Nb₄N₅/GaN(10-10) interface by DFT-r2SCAN => interface energy 1.68 J/m²
Y3Si5 on ZnS(110) by r²SCAN with HSE06 band edges (remark: this method failed a lab check: a barrier's change between two contacts on one III–V crystal; this method failed a lab check: a barrier's change between two nitrides or other such compounds on Si or Ge) => electron barrier 1.15 eV, hole barrier 2.21 eV
TiCr₂/AlSb(001) interface by r²SCAN with HSE06 band edges (remark: this method failed its lab check) => electron barrier 1.07 eV, hole barrier 0.51 eV
YF₃(010)/YNiBi(110) heterojunction by r²SCAN+rVV10 with HSE06 band edges => valence offset (film less substrate) -7.13 eV, conduction offset (film less substrate) 2.96 eV
Ca₃SiO(100)/Y₂SiO₅(20-1) heterojunction by r²SCAN+rVV10 with HSE06 band edges => valence offset (film less substrate) 5.90 eV, conduction offset (film less substrate) -0.10 eV
NbPt–ZrO₂ interface by DFT-r2SCAN (remark: a learned potential made the glass) => work function of the parted electrode 4.046 eV, unrelaxed work of separation 3.188 J/m²
Im-3m Mo(110) on P63/mmc WS2(0001) by r²SCAN+rVV10 with HSE06 band edges (remark: this method failed a lab check: a barrier's change between two metals on one substrate) => electron barrier 0.58 eV, hole barrier 0.92 eV
As in place of Ge or Si at the interface of Ti5Si3(0001) on Si0.5Ge0.5(111), 1.88×10¹⁴ per cm² by DFT-HSE06 (remark: another sort of site lies lower; an idealized interface; the same calculation in r2SCAN failed its lab check) => shift of the electron barrier (doped less clean) -0.02 eV
PbBrF(001)/Cu₂O(110) heterojunction by r²SCAN+rVV10 with HSE06 band edges => valence offset (film less substrate) -2.84 eV
Fm-3m ZrN(100) on R-3c IrF3(01-12) by r²SCAN+rVV10 => shortest distance across 2.20 Å, interface dipole -5.22 eV
PtSr on amorphous HfO2 by r²SCAN with HSE06 band edges (remark: a learned potential made the glass; doubtful) => hole barrier 4.43 eV
Y on AlGaAs2(001) by DFT-r2SCAN => interface energy -3.13 J/m²